{"formula": "As segregated at the Σ9 (114)[1-10] symmetric tilt grain boundary in bcc Mo", "case": "0.84 nm² per solute atom", "xc": "DFT-r2SCAN", "remark": "this method missed its lab check", "min E_seg vs. substitutional solute in bulk Mo (E_seg < 0: segregation favored) [eV]": -1.60}